Ti on the Ru site at the coincidence interface between RuAl(110) and Si-terminated 3C-SiC(111), one solute atom per 1.64 nm², matched at 13:20 surface cells, rotated by 16.1°, SiC strained by 0.8% and -1.3% by r2SCAN meta-GGA (remark: not checked against measurements; an idealized interface, with no sites tried inside the SiC; the host has moments that may be an artifact) → free-surface segregation energy from a substitutional site in bulk RuAl (negative if bound) (solute on the RuAl fracture surface) -0.90 eV